With DD-RSH-CAM, we obtain for Sr on Si's site in 3C-SiC [F-43m] a spectral width of the emission at T = 300 K (e⁻ capture, initial q = +1) of 0.39 eV.